DFT results

compound; symmetry; case; theory; remark; result
aqueous Ge–H oxidation of germanium, modeled as a GeH(GeH3)2-H cluster, with H2O2 as the oxidant; -; 4 additional explicit water molecules, 1 M etchant, single-step oxidation; LC-ωPBE-D3(BJ)/SMD//B3LYP-D4; "this method missed its lab check; the change with temperature is unreliable; B3LYP-D4 and ωB97M-V disagree, so the saddle may be misplaced; ωB97M-V's barriers for Ge and SiGe are far above those from measured etch rates"; decadic logarithm of the Eyring–Polanyi rate per bond in s⁻¹ at 80 °C with etchant at 1 mol dm⁻³ -15.0
LuHCl; R-3m, No. 166; geometry optimized at the r²SCAN level; r2SCAN + Boltzmann transport with a constant mean free path; "this method missed its lab check; without dispersion, so weakly bound layers or chains may lie too far apart; so anisotropic that a polycrystal's value can lie far from the mean; numerically unsure, as it hardly conducts in one direction"; nH(295 K) from the magnitude of the mean Hall coefficient 0.101 ×10²² cm⁻³